LDA predicts that orthorhombic BiPS4 (Cmcm, No. 63) (remark: doubtful) has an average electron effective mass of 0.59 m₀.

PBE gives tetragonal MnFe2CoNi8 intermetallic (P4/mmm, No. 123) (-4.5% uniaxial deformation along [001]) a near-Fermi-level density of states (DOS, window half-width ≈ 0.4 eV) of 0.893 states/eV per atom, an electron spin polarization in an energy window around E_F of -44.36 %, a maximum site-projected spin moment of 3.101 μ_B, a strain energy of 11.74 meV per atom and a uniaxial stress (tension positive) of -6.860 GPa.

GFN1-xTB (tight binding) gives orthorhombic TaWMo2Se8 (tantalum tungsten molybdenum selenide) (Pmm2, No. 25) ((010)-plane biaxial strain: +3%) a cell volume per atom of 20.1 Å3/atom.

LAK gives auricupride (AuCu3) a near-Fermi-level density of states (DOS, window half-width ≈ 0.2 eV) of 0.306 states/eV per atom.

LDA predicts that triclinic CdTaVO6 (cadmium tantalum vanadium oxide) (P-1, No. 2) has a calculated bandgap of 2.11 eV.

MACE-MPA-0 (machine-learned potential) gives PaN (Fm-3m) a polycrystalline P-wave velocity of 4.940 km s⁻¹, a transverse wave speed c_T in a polycrystalline solid of 2.487 km s⁻¹ and a Debye temperature derived from elastic moduli of 335.0 K.

LDA predicts that trigonal GeSn2C3 (P3m1, No. 156) (pressure: 4 GPa) has a near-Fermi-level density of states (DOS, window half-width ≈ 0.2 eV) of 0.252 states/eV per atom.

PET-OMAD-S (machine-learned potential) gives Ga5AlN6 (Cm) (-0.8% biaxial strain in the (001) plane) a cell volume per atom of 11.1 Å3/atom.